Relaxed structures from a DFT study of interstitial H near the interface of HfO2/SiO2 on Si(001)

They can include metastable forms and reference structures, such as a clean host or a free molecule. Learned potentials proposed many of the starting structures, and made any amorphous part.

A periodic cell (H9Hf66O260Si244, charge -1), relaxed in HSE06:
579
Lattice="10.8885 10.8885 0 -10.8885 10.8885 0 1.0762 -0.3654 37.9438" pbc="T T T"
O -2.556 8.106 0.221
O -8.018 13.609 0.177
O 2.862 13.604 0.166
O -2.556 18.994 0.219
Si -1.414 9.259 0.259
Si -6.845 14.736 0.298
Si 4.038 14.729 0.286
Si -1.413 20.147 0.258
Si 1.611 1.722 0.437
Si 2.019 7.048 0.363
Si -6.772 9.378 0.42
Si 4.12 9.385 0.423
Si 1.602 12.606 0.423
Si 2.014 17.931 0.37
Si -3.675 6.966 0.504
Si -3.674 17.854 0.499
Si -1.698 3.567 0.62
Si -3.369 12.681 0.576
Si 7.515 12.677 0.576
Si -1.696 14.459 0.616
Si 0.26 8.145 1.538
Si 0.259 19.034 1.541
Si -8.041 10.934 1.622
Si 2.843 10.937 1.62
Si 3.038 5.462 1.716
Si -5.241 8.191 1.746
Si 5.649 8.191 1.745
Si -2.391 10.901 1.709
Si 8.499 10.9 1.71
Si -5.199 13.668 1.663
Si 5.685 13.668 1.658
Si 3.04 16.344 1.714
Si -2.563 5.38 1.802
Si -2.562 16.269 1.802
Si 0.114 2.762 1.862
Si 0.114 13.648 1.856
Si -1.084 6.792 2.988
Si -9.345 9.529 2.993
Si 1.542 9.529 2.992
Si -3.84 9.57 3.04
Si 7.05 9.57 3.04
Si -6.599 12.263 2.974
Si 4.286 12.264 2.973
Si -1.084 17.68 2.989
Si 1.574 4.16 3.065
Si -6.533 6.797 3.12
Si 4.355 6.8 3.122
Si 1.575 15.044 3.063
Si -1.091 1.288 3.189
Si -3.951 4.106 3.154
Si -1.092 12.177 3.187
Si -3.948 14.994 3.158
Si -2.524 2.708 4.427
Si 0.23 5.491 4.433
Si -7.96 8.189 4.377
Si -2.466 8.164 4.359
Si 2.927 8.191 4.378
Si -5.24 10.915 4.377
Si 5.648 10.916 4.374
Si -7.943 13.628 4.367
Si -2.523 13.594 4.43
Si 2.946 13.627 4.369
Si 0.231 16.377 4.431
Si -2.465 19.052 4.359
Si -5.229 5.469 4.528
Si -10.613 10.835 4.486
Si 0.273 10.834 4.487
Si -5.23 16.356 4.529
Si -6.584 9.543 5.748
Si 4.303 9.545 5.747
Si -1.139 4.093 5.758
Si 4.268 4.081 5.791
Si -3.812 6.837 5.791
Si 1.584 6.846 5.77
Si -1.136 9.496 5.784
Si -9.264 12.261 5.774
Si -3.889 12.251 5.771
Si 1.623 12.26 5.774
Si 6.999 12.254 5.767
Si -1.138 14.98 5.76
Si 4.269 14.971 5.791
Si -3.813 17.725 5.79
Si 1.586 17.734 5.768
Si -1.133 20.385 5.781
Si 0.233 2.732 7.114
Si -2.475 5.452 7.148
Si 2.928 5.474 7.121
Si -5.206 8.194 7.123
Si 5.681 8.196 7.12
Si -7.915 10.91 7.144
Si -2.508 10.885 7.101
Si 2.971 10.91 7.145
Si 8.384 10.89 7.094
Si -5.233 13.619 7.125
Si 0.233 13.619 7.117
Si 5.659 13.623 7.124
Si -2.476 16.34 7.147
Si 2.93 16.364 7.121
Si 0.228 19.05 7.149
Si 0.224 8.16 7.152
Si -1.149 1.365 8.453
Si -3.864 4.086 8.481
Si 1.579 4.117 8.474
Si -6.571 6.813 8.472
Si -1.126 6.808 8.523
Si 4.315 6.814 8.468
Si -9.294 9.533 8.479
Si -3.842 9.547 8.491
Si 1.59 9.532 8.478
Si 7.047 9.556 8.479
Si -6.553 12.268 8.508
Si -1.154 12.253 8.456
Si 4.334 12.275 8.503
Si -3.871 14.975 8.476
Si 1.58 15.009 8.472
Si -1.123 17.699 8.515
Si 0.196 -0.011 9.804
Si -2.512 2.711 9.834
Si 2.977 2.789 9.817
Si -5.215 5.452 9.84
Si 5.668 5.454 9.838
Si -7.911 8.188 9.838
Si 2.975 8.187 9.834
Si 8.392 8.189 9.848
Si 0.188 10.872 9.805
Si 5.717 10.924 9.845
Si -2.522 13.602 9.83
Si 2.977 13.683 9.816
Si 0.231 5.444 9.87
Si -2.503 8.176 9.866
Si -5.175 10.914 9.857
Si 0.233 16.339 9.866
Si 1.582 12.275 11.039
Si 1.595 1.379 11.052
Si -1.173 4.08 11.181
Si 4.337 4.115 11.247
Si -3.878 6.812 11.209
Si 1.612 6.827 11.192
Si 7.007 6.837 11.182
Si -6.508 9.53 11.188
Si -1.16 9.542 11.242
Si 4.375 9.549 11.167
Si 9.734 9.548 11.231
Si -1.19 14.986 11.166
Si 4.343 15.004 11.248
Si 1.612 17.719 11.195
Si -3.84 12.255 11.265
Si 7.051 12.256 11.263
Si 0.219 2.658 12.413
Si -7.894 10.974 12.389
Si 2.986 10.986 12.371
Si 0.192 13.552 12.389
Si 0.247 8.177 12.549
Si -2.534 16.38 12.534
Si 0.25 19.081 12.548
Si -2.531 5.447 12.557
Si 2.993 5.531 12.585
Si -5.183 8.175 12.628
Si 5.707 8.204 12.597
Si -5.189 13.632 12.632
Si 5.704 13.63 12.634
Si 2.999 16.421 12.58
Si -2.536 10.855 12.67
Si 8.362 10.857 12.662
Si 1.552 14.945 13.647
Si 1.577 4.048 13.693
Si -9.19 9.605 13.736
Si 1.687 9.62 13.713
Si -1.123 6.802 13.885
Si -6.574 12.205 13.905
Si -1.081 12.227 13.885
Si 4.296 12.221 13.893
Si 9.829 12.203 13.886
Si -1.137 17.733 13.886
Si 4.276 6.959 14.012
Si 7.036 15.001 14.025
Si -3.87 15.055 13.981
Si -6.611 6.92 14.055
Si -3.847 9.478 14.13
Si 7.033 9.497 14.115
Si 0.072 5.17 15.039
Si 2.635 13.432 15.019
Si 0.082 16.101 15.001
Si 2.668 2.523 15.056
Si 0.581 11.093 15.128
Si -2.139 13.906 15.1
Si 0.593 0.19 15.151
Si -2.128 2.936 15.156
Si -7.582 8.785 15.22
Si 3.314 8.818 15.185
Si -5.755 10.404 15.208
Si 5.132 10.432 15.191
Si -5.007 5.762 15.324
Si 5.867 5.816 15.29
Si -2.597 7.83 15.42
Si 8.273 7.871 15.434
O 1.589 1.412 15.554
O -1.023 4.068 15.617
O 1.581 12.306 15.556
O -1.018 15.009 15.581
O -3.788 6.768 15.713
O 7.099 6.786 15.744
H 0.854 5.799 16.123
H 0.872 16.715 16.089
O 3.045 14.275 16.342
O 3.097 3.278 16.422
O -2.713 13.172 16.434
O 0.342 10.268 16.525
O 8.251 13.001 16.471
H -5.475 10.844 16.604
H 5.411 10.858 16.591
O 0.379 21.191 16.576
O 5.09 5.501 16.687
O -8.359 8.694 16.689
O 2.558 8.732 16.665
O 5.191 16.325 16.758
O -1.896 8.049 16.888
O -1.929 19.042 16.902
Si 1.319 9.392 17.503
Si 1.349 20.315 17.561
O 6.476 14.333 17.721
O -4.39 14.578 17.807
H -2.401 10.449 17.877
Si -3.003 13.766 17.911
Si 2.606 14.307 17.9
Si 2.613 3.375 17.967
O -0.777 5.883 17.953
Si 7.884 13.56 17.951
O -0.765 16.905 17.951
O 1.086 3.951 18.053
Si 5.301 4.738 18.09
Si -1.019 7.468 18.137
O 0.409 8.225 18.141
O 1.111 14.953 18.061
Si 5.379 15.462 18.108
Si -1.064 18.479 18.172
O 0.362 19.232 18.238
O -1.662 3.471 18.412
O -1.633 14.503 18.372
O 2.644 12.801 18.455
O 3.833 4.257 18.598
Si -0.372 4.457 18.628
O 3.869 15.065 18.584
Si -0.344 15.48 18.609
O -8.83 10.304 18.715
O 1.919 10.302 18.694
O -8.174 12.823 18.661
O -3.371 12.57 18.903
O 7.486 12.389 18.964
Si -2.907 11.041 19.117
O -4.822 5.323 19.346
O 5.906 5.641 19.283
Si 2.047 11.718 19.476
O -1.774 7.724 19.558
O -4.187 10.192 19.637
Si -8.776 11.667 19.608
O -1.889 18.686 19.576
O 0.575 1.221 19.916
O 0.576 12.283 19.875
O 6.642 10.091 19.955
O -0.187 4.664 20.201
O -1.699 11.137 20.196
Si 7.542 11.424 20.249
O -0.198 15.67 20.193
O 9.131 11.103 20.436
O 2.937 11.577 20.808
Si -4.546 16.139 20.798
Si -4.484 4.881 20.875
O -7.957 11.518 20.979
Si -0.558 11.952 20.96
O -3.125 15.425 21.03
Si -0.493 0.972 21.076
O -3.041 4.194 21.081
Si -1.786 7.861 21.172
Si -1.695 18.901 21.18
Hf 5.971 8.846 21.311
Hf -4.647 9.644 21.437
O 5.222 14.768 21.435
O -5.666 15.146 21.446
O 6.383 6.726 21.484
O -0.423 19.713 21.542
O 3.156 5.817 21.65
O 7.089 12.065 21.649
O -4.579 6.22 21.707
O 4.106 8.266 21.732
O 3.49 16.748 21.661
Hf -1.187 4.39 21.832
O -3.251 8.279 21.78
O -0.773 8.899 21.757
O -0.988 13.308 21.813
Hf -1.241 15.387 21.779
O -0.831 2.349 21.924
O -1.638 6.456 22.007
O 1.506 7.825 22.045
O 7.878 8.629 22.012
O -1.646 17.472 22.012
O 1.9 18.804 21.978
O -6.353 8.399 22.086
Si 3.839 4.465 22.228
O 0.058 11.178 22.243
O 2.761 14.15 22.186
Si 3.915 15.28 22.212
O 2.876 3.187 22.257
Si 2.958 7.282 22.293
O -3.449 10.901 22.3
Si 3.318 18.21 22.327
O 11.004 11.091 22.362
O 5.365 10.299 22.584
Hf 3.077 11.982 22.727
O -5.893 10.753 22.753
Hf -7.629 11.993 22.919
Hf 0.603 9.272 23.089
O 0.314 15.713 23.118
Hf 0.809 20.092 23.057
O 0.376 4.791 23.172
O 2.54 10.037 23.23
Hf -3.428 6.565 23.286
Hf 7.557 6.743 23.322
O -8.295 10.03 23.468
Hf 6.554 11.763 23.533
O 1.484 12.735 23.633
O 4.828 12.822 23.583
O 1.569 1.836 23.765
Hf -4.366 11.78 23.796
O -5.928 13.104 23.828
O -4.466 16.027 23.782
O -2.057 4.814 23.946
O 3.767 4.77 23.859
Hf -0.55 12.473 23.863
O 3.826 15.497 23.869
O -2.091 15.835 23.934
Hf -0.438 1.524 23.964
O -4.445 4.917 23.967
O 3.28 7.349 23.98
O 5.832 7.713 24
O 8.397 12.85 24.041
O -2.593 13.037 23.984
O 3.405 18.126 24.03
Hf 4.359 9.294 24.14
Hf 1.798 14.744 24.125
Hf 1.836 3.84 24.214
O -4.968 7.568 24.222
Hf -6.424 9.214 24.158
O 0.526 7.851 24.605
O 0.602 18.692 24.551
Hf -0.53 6.025 24.717
O -0.326 10.686 24.699
Hf -0.495 16.943 24.716
O -2.18 7.406 24.774
O 10.63 10.619 24.778
O -2.161 18.389 24.786
O 6.171 10.196 24.909
Hf 5.002 6.03 24.965
O -4.699 10.134 24.958
Hf -3.446 14.615 24.973
O 3.651 11.218 25.089
Hf 7.51 14.468 25.083
Hf 5.031 16.794 25.055
O -7.159 11.391 25.203
O 0.053 13.959 25.209
O 0.09 3.078 25.3
O 1.343 16.379 25.429
O 1.326 5.529 25.473
O 6.529 12.585 25.534
Hf 4.49 13.105 25.695
O -4.284 12.551 25.77
O 2.648 13.895 25.841
O -5.31 15.032 25.887
O 2.697 3.06 25.951
Hf 2.081 7.37 25.951
O -7.228 8.794 26.015
O 3.659 8.802 26.04
Hf -6.317 13.188 26.013
Hf 2.132 18.217 25.985
O 5.534 14.875 26.07
O 6.678 6.314 26.311
O -4.222 6.239 26.417
O 3.698 6.09 26.49
O -2.317 9.757 26.534
O 8.564 9.791 26.548
O 3.699 16.94 26.532
O -1.151 5.984 26.615
O -1.117 16.914 26.598
Hf -2.632 7.561 26.752
Hf 8.27 7.603 26.786
O 1.203 9.151 26.846
Hf 10.497 10.442 26.794
Hf -0.425 10.475 26.755
Hf 6.777 10.651 26.775
O 1.429 0.786 26.92
Hf -7.89 10.48 26.905
Hf 2.966 10.499 26.927
Hf -4.113 10.635 26.858
O 1.41 11.692 26.859
O -2.93 14.671 26.893
O 1.229 19.998 26.861
O -2.926 3.743 26.986
O -0.998 12.387 27.045
O 9.903 12.355 27.08
Hf 0.881 13.629 27.111
Hf 0.908 2.722 27.167
O 4.639 11.823 27.358
O -6.141 11.59 27.473
O -4.417 8.79 27.621
O 6.467 8.812 27.567
Hf -4.434 15.766 27.835
O 1.851 6.943 28.048
O -0.981 7.916 28.039
Hf 6.469 15.788 27.966
O 1.868 17.78 28.048
O -0.966 18.834 28.042
O -5.908 14.206 28.134
O -0.517 3.911 28.241
O 7.223 12.027 28.204
O -0.536 14.822 28.201
O 2.242 3.802 28.345
O -3.569 11.923 28.327
O 2.213 14.666 28.294
Hf -2.063 13.414 28.379
Hf 8.854 13.381 28.418
Hf 3.232 5.558 28.456
Hf 3.318 16.368 28.5
O -2.914 17.048 28.523
O -2.902 6.14 28.609
O 4.848 14.574 28.594
Hf -0.977 16.764 28.741
Hf -0.979 5.859 28.751
O 5.145 6.305 28.823
O -5.73 6.385 28.887
O -8.134 9.68 28.869
O 2.689 9.713 28.874
O 10.603 10.327 28.9
O -0.331 10.354 28.853
Hf 0.737 8.54 28.966
Hf 0.808 19.402 28.969
Hf 5.557 12.772 29.22
Hf -5.281 12.623 29.268
O 0.906 1.877 29.408
Hf -5.155 8.304 29.435
Hf 5.731 8.279 29.379
O 0.898 12.762 29.371
O -3.651 14.36 29.415
O 7.263 14.324 29.457
O 5.347 10.416 29.616
O -5.51 10.449 29.778
O -7.191 12.366 29.937
O 3.702 12.363 29.93
O 0.143 6.941 30.122
O 0.135 17.841 30.119
Hf 2.353 2.967 30.219
Hf 2.338 13.859 30.184
O 9.247 12.744 30.309
O -1.64 12.804 30.278
O 2.924 5.104 30.374
O -3.545 8.186 30.423
O 7.328 8.195 30.389
O 2.807 16.009 30.378
Hf -7.361 10.324 30.549
Hf 3.563 10.333 30.509
Hf -0.038 11.393 30.574
Hf 10.877 11.372 30.603
O -1.38 4.627 30.797
O -1.374 15.538 30.771
O -6.541 8.442 30.923
O 4.369 8.434 30.878
O 0.837 9.367 30.879
O 0.944 20.241 30.891
O 5.842 13.332 31.278
O -5.071 13.393 31.268
Hf -2.992 14.14 31.393
Hf 7.904 14.112 31.427
O 1.905 11.718 31.618
O 1.927 0.833 31.652
O 1.056 3.703 31.665
O 1.046 14.553 31.669
Si 7.692 8.409 31.946
Si -0.322 4.487 31.992
Si -3.201 8.402 31.979
O 3.509 14.287 32.042
Si -0.321 15.367 31.971
O 3.485 3.385 32.092
O -3.839 4.906 32.121
Hf 0.243 7.859 32.133
O -3.827 15.822 32.106
Hf 0.262 18.742 32.129
O -1.741 7.841 32.236
O -1.734 18.746 32.196
O 2.376 7.215 32.264
O 7.447 9.955 32.325
O -1.04 11 32.278
O 9.871 10.957 32.3
O 2.374 18.09 32.295
O -3.445 9.948 32.353
Hf 2.497 5.191 32.453
Si -6.083 13.488 32.543
Si 4.802 13.474 32.524
Hf 2.49 16.064 32.463
O 0.334 5.811 32.629
O -3.103 12.603 32.635
O 0.337 16.688 32.611
O -7.676 9.836 32.742
O 3.205 9.835 32.688
O 7.821 12.59 32.68
O -4.402 7.583 32.804
O 6.493 7.597 32.781
Si -2.503 11.146 32.932
Si 8.405 11.122 32.946
O -6.654 12.019 32.946
O 4.206 12.016 32.922
O 4.722 5.955 32.962
Hf -6.847 7.941 32.981
Hf 4.043 7.949 32.954
Si 2.709 11.35 32.995
Si -8.152 11.356 33.032
O 4.716 16.83 32.976
O -1.096 3.574 33.12
Si -4.527 5.929 33.126
Si 6.369 5.946 33.114
O -1.115 14.47 33.1
O 0.288 8.702 33.936
O -5.474 14.206 33.876
O 5.405 14.185 33.863
O 0.288 19.579 33.935
O 1.901 11.644 34.329
O 1.915 0.769 34.355
O 2.432 5.213 34.418
O 2.414 16.084 34.432
O -3.71 5.826 34.537
O -3.712 16.731 34.53
O 8.253 10.933 34.571
O -2.638 10.968 34.559
Si -0.899 3.422 34.771
O 3.408 7.63 34.818
Si -0.906 14.319 34.751
O 3.403 18.499 34.843
O 0.623 2.873 35.133
O 0.612 13.751 35.111
O -1.269 4.888 35.329
O -1.631 7.443 35.268
O -2.101 13.397 35.285
O 8.804 13.369 35.293
O -1.264 15.789 35.308
O -1.637 18.341 35.265
O 3.479 2.529 35.376
Si 2.442 6.463 35.435
Si -0.139 8.125 35.366
O 3.473 13.395 35.36
Si -5.786 13.679 35.397
Si 5.097 13.659 35.385
Si 2.429 17.335 35.448
Si -0.141 19.012 35.367
Si 1.954 1.939 35.48
Si -2.412 6.045 35.496
O 6.198 12.448 35.531
O -4.694 12.462 35.544
Si 1.944 12.813 35.46
Si -2.411 16.939 35.489
Si -3.083 12.135 35.575
Si 7.808 12.115 35.574
O 0.937 6.982 35.743
O 0.926 17.863 35.752
O -0.09 9.208 36.609
O -5.455 14.683 36.643
O 5.426 14.666 36.629
O -0.088 20.098 36.609
O 1.875 1.242 36.941
O 2.877 5.902 36.902
O 1.866 12.122 36.926
O 2.861 16.775 36.916
O -3.033 5.994 36.997
O -3.027 16.879 36.992
O -2.743 11.676 37.078
O 8.135 11.665 37.083
H -0.136 3.633 37.24
H -5.052 9.585 37.153
H 5.842 9.594 37.158
H -0.137 14.523 37.234
O -6.779 7.881 37.897
O 4.112 7.889 37.896
